Simulation summary

Compound  Symmetry  Case  Functional  Seebeck coefficient at 600 K and an electron concentration of 10²⁰ cm⁻³ with a scattering rate proportional to the density of states [μV K⁻¹]  Thermopower at p = 10²⁰ cm⁻³ and T = 600 K with a scattering rate proportional to the density of states [μV K⁻¹]
HgUO4  R-3m, No. 166  temperature: 600, doping: 20  scattering in proportion to the density of states in r²SCAN with spin-orbit coupling  -449  346